Simulation summary

Si3GeO8 (P3m1) by PBEsol+D3(BJ) (remark: doubtful: it includes the strain energy of another functional's geometry) -> alloy formation enthalpy from the P63/mmc parent compounds SiO2 and GeO2 14.30 meV per atom